DFT results

optB88-vdW predicts that VInC2 (10-10) (P63mc, #186) (14.8 Å film) has a work function φ of 4.92 eV. PBE predicts that MoZrN2 (11-20) (P-6m2, #187) (4.5 Å film) has a work function φ of 3.49 eV. PBE gives Zr3Si2 (100) (P4/mbm, #127) (10.7 Å film) a work function φ of 3.54 eV. r²SCAN predicts that thorium dodecaboride (001) (Fm-3m, #225) (3.8 Å film) has a work function φ of 4.98 eV. PBEsol predicts that AlCu2Ag2 (11-20) (R3m, #160) (4.2 Å film) has a work function φ of 4.53 eV. PBEsol gives hexagonal GaMn3 (0001) (6.3 Å film) (remark: not the ground state; doubtful) a work function φ of 4.68 eV. LDA gives a nanosheet of HfSTe (P3m1, #156) (1 layer) (remark: doubtful) a work function φ of 5.14 eV. LDA gives a (111) thin film of ruthenium (about 13 Å thick, with Ni for the outermost Ru) a work function φ of 5.08 eV. PBE predicts that a (110) film of InPbTe2 (about 13 Å thick ({100} on the underlying cubic axes), with Sn for the outermost Pb) has a work function φ of 4.36 eV. revPBE gives rocksalt lead telluride (110) (6.8 Å film) a work function φ of 4.35 eV. When PbTe (cubic, Fm-3m) is measured, the work function is 5 eV (298 K). rev-vdW-DF2 gives PtSeTe (11-20) (P3m1, #156) (7.8 Å film) a work function φ of 5.12 eV. PBEsol gives SnCa (010) (Cmcm, #63) (5.6 Å film) a work function φ of 2.50 eV. PBE predicts that TiGeSi (010) (P21/c, #14) (9.8 Å film) has a work function φ of 3.87 eV. LDA predicts that the (0001) surface of CrSi2 (P6422) (6.3 Å film) has a work function φ of 4.50 eV. Experiment gives CrSi2 (P6222) a work function of 3.9 eV (approximate mid-value of reported values). revPBE gives GaIn2Te2Se (11-20) (P3m1, #156) (4.2 Å film) a work function φ of 4.43 eV. PBEsol predicts that the (11-20) surface of nickeline (NiAs) (P63/mmc) (11.0 Å film) has a work function φ of 4.78 eV.